At the vdW-DF-cx level, AlB5N4As2 [P3m1] shows a density of states within about 0.4 eV of the Fermi level of 0.288 states/eV per atom.

According to rev-vdW-DF2, GeBi2Sb2Te7 [P3m1] has an energy of formation of -0.16 eV/atom.

According to GGA-PBE, Hf2ZrTiO8 [Amm2] (remark: doubtful) has a hole mass (harmonic mean over directions) of 1.794 m_e.

According to PBE+D3(BJ), AlBN2 [Amm2] has a lattice constant a of 5.994 Å, a lattice constant b of 2.768 Å, a lattice constant c of 15.03 Å, a density of 2.629 g/cm³ and a mean distance to the nearest neighbour of 1.563 Å.

At the GGA-PBE level, Al2Y3 [P42/mnm] shows a density of states within about 0.4 eV of the Fermi level of 1.191 states/eV per atom.

According to optB88-vdW, Nb3HfSi4 [Pmmn] has a density of states within about 0.4 eV of the Fermi level of 0.488 states/eV per atom.

According to SevenNet-l3i5 (machine-learned potential), AlNbO4 [I41/a] (remark: without LO-TO splitting) has a top optical phonon of 766 cm-1.

At the GGA-PBE level, 2H-TaS2 shows a density of states within about 0.2 eV of the Fermi level of 0.748 states/eV per atom.

According to HSE06@PBE, Au3NaS2 [C2/m] (at 1.5 GPa) has a calculated band gap of 1.69 eV.

According to GGA-PBE, VNb3O8 [P2/m] has a net moment of 0.23 μB/atom.

According to rev-vdW-DF2, Sn5MgO6 [P4mm] (+1.5% biaxial strain in the (001) plane) has a hole mass (harmonic mean over directions) of 1.456 m_e, an energy relative to the unstrained cell of 3.800 meV/atom and a mean in-plane stress, positive in tension of 2.349 GPa.

According to GGA-PBEsol, Hg2SeTe [R3m] (at 3 GPa) has a change in volume of -5.523 %.

According to EAM (force field), Al2Ti [Cmmm] has a bulk modulus of 53 GPa.

According to GGA-PBE, Zn2STe [R3m] has a lattice constant a of 4.111 Å, a lattice constant c of 20.15 Å, a density of 4.905 g/cm³, a mean distance to the nearest neighbour of 2.438 Å, a shortest distance from Zn to its first shell of neighbours of 2.346 Å and a longest distance from Zn to its first shell of neighbours of 2.658 Å.

According to DFT-LDA, AlIn3Sc4N8 [Pm] (remark: doubtful: it includes the strain energy of another functional's geometry) has an energy of formation of -1.33 eV/atom.

At the GGA-PBE level, Ni4GeSi [P-6m2] (at 2.5 GPa) shows a density of states within about 0.2 eV of the Fermi level of 0.570 states/eV per atom.